Calculations on Fe7Al2 in P-3m1, no. 164 (P = 3 GPa) with DFT-r2SCAN yield a net moment of 1.89 μB/atom.

Calculations on SrCo2O3 in Cmmm, no. 65 with DFT-PBEsol (remark: doubtful) yield a net moment of 0.45 μB/atom.

Measurements on unstrained FeB (FeB type, Pnma) find a saturation moment per atom of 0.56 μB (bulk magnetic measurements). With r²SCAN+rVV10, we obtain for iron monoboride (FeB) in Cmcm, no. 63 ((001)-plane biaxial strain: +2.4%, cell clamped out of plane) a net moment of 1.01 μB/atom.

With DFT-PBEsol, we obtain for YLuCo2C2 in Fmmm, no. 69 a net moment of 0.13 μB/atom.

With HSE12s, we obtain for W2Co6AlCu3 in I4mm, no. 107 (remark: doubtful: the cell isn't fully relaxed) a net moment of 0.97 μB/atom.

In experiments on unstrained Fe3Ge (cubic L1_2 (ε1), Pm-3m), the saturation moment per atom is 1.65 μB (0 K). Calculations on Fe3Ge in Pm-3m (-3% uniaxial strain along [111]) with DFT-PBEsol yield a net moment of 1.55 μB/atom.

With DFT (LDA), we obtain for α-Sr2VO4 in I4/mmm, no. 139 ((001)-plane biaxial strain: +3%, cell clamped out of plane) a net moment of 0.10 μB/atom.

Calculations on VMoF6 in R-3, no. 148 (uniaxially strained by +2.25% along [11-20]) with OFR2 yield a net moment of 0.62 μB/atom.